Simulation summary

[PBE0-D3(BJ)//ωB97X-D3(BJ)] gas-phase dissociation Se(NH2)(NEt2) → Se(NH2) + NEt2 (remark: not checked against measurements): ΔE_diss(0 K) = 1.83 eV
[G0W0@ωB97X-D3(BJ)//ωB97X-D3(BJ)] gaseous TaFCl, name: chlorofluorotantalum (remark: not checked against measurements; a ground state's spin is unsure): IE of occupied level 1, numbered from the top with degenerate levels merged = 8.2 eV, IE of occupied level 2, numbered from the top with degenerate levels merged = 9.0 eV, IE of occupied level 3, numbered from the top with degenerate levels merged = 12.3 eV, IE of occupied level 4, numbered from the top with degenerate levels merged = 13.1 eV, IE of occupied level 5, numbered from the top with degenerate levels merged = 15.3 eV, IE of occupied level 6, numbered from the top with degenerate levels merged = 16.3 eV